Calculated properties

Within DFT (r2SCAN), the W-O pair (W on Ru's site and interstitial O) in Ru in P63/mmc, hexagonal (96-site cell, 1.90 Å separation, no common host neighbours, O with 3 Ru neighbours) is found to have a minimum O-Ru distance of 1.91 Å.